Computed values

When AgAuIn<sub>4</sub>Sn<sub>4</sub> in C2 is calculated with DFT (PBE), the heat of formation is -0.04 eV per atom.
When aluminium phosphate in I-4 is calculated with DFT (r2SCAN), the heat of formation is -2.92 eV per atom. Measurements on AlPO4 (phase not stated) find a formation enthalpy of -1733.8 kJ/mol (single crystal, 298 K).
When CoCu<sub>2</sub>Pt in P2/m is calculated with MACE-MPA-0 (machine-learned potential), the heat of formation is -0.01 eV per atom.
When AlBN2 in P-6m2 is calculated with MACE-MPA-0 (machine-learned potential) (remark: doubtful: it includes the strain energy of another functional's geometry), the heat of formation is -0.45 eV per atom.
We ran DFT (PBEsol) on Mo<sub>2</sub>NbS<sub>8</sub>Ti in P3m1 (remark: doubtful: it includes the strain energy of another functional's geometry) and found that its heat of formation is -1.09 eV per atom.
When LuYSc2O6 in Imm2 is calculated with DFT (r2SCAN), the heat of formation is -3.77 eV per atom.
We ran SevenNet-0 (machine-learned potential) on yttrium monosilicide in Fm-3m and found that its heat of formation is -0.43 eV per atom. When YSi (Cmcm) is measured, the formation enthalpy is -0.698 eV/atom (298 K).
We ran r2SCAN+SOC on WGeSi in I4mm (remark: doubtful: it includes the strain energy of another functional's geometry) and found that its heat of formation is -0.04 eV per atom.
When HfO<sub>6</sub>Sr<sub>2</sub>Ti in Pmm2 is calculated with DFT (LDA) (remark: doubtful: it includes the strain energy of another functional's geometry), the heat of formation is -3.59 eV per atom.
We ran PET-OMat-S (machine-learned potential) on K2HgZnAs2 in P-6m2 and found that its heat of formation is -0.38 eV per atom.
When antiperovskite Co<sub>3</sub>InN is calculated with revPBE, the heat of formation is 0.05 eV per atom.
We ran vdW-DF-cx on FeNiPdPt in Pmmm and found that its heat of formation is -0.12 eV per atom.